4H-SiC (P63mc), Cl on C's site next to P on Si's site, 4H polytype, charge +1, Cs symmetry, local vibrational mode: the highest of 3, mostly of atoms other than the defect's P, in a phonon gap by r²SCAN (remark: its lab check passed, but had no case like this) → isotopic shift Δω in the harmonic approximation (¹³C relative to ¹²C at a site 1.81 Å from the P of the defect) -17.6 1/cm
hexagonal gallium nitride, B$_\text{Ga}$–In$_\text{Ga}$ complex, charge +1, C1 symmetry, local vibrational mode: the 8th highest of 9, in a phonon gap by r²SCAN (remark: its lab check passed, but had no case like this) → Δω$_{harm}$ (¹¹B→¹⁰B at defect B) 3.5 1/cm